Calculated properties

Formula; Case; Method; Remark; Bader charge on W in the ground state [e]; Bader charge of W with the core hole (hole charge included) [e]
bare W(110) surface; "surface W atom (bonded to H and 10 W, and to C of the adsorbate; level with the adsorbate-free surface's top heavy atom; one of 2 alike) beside reacted SiMe2(NMe2)2 (split into C5H15N2Si (on W) and CH3 (on W)), coverage 0.88 × 10¹⁴ cm⁻²"; r2SCAN on r2SCAN+rVV10 geometries; other products may be lower; 0.12; -0.46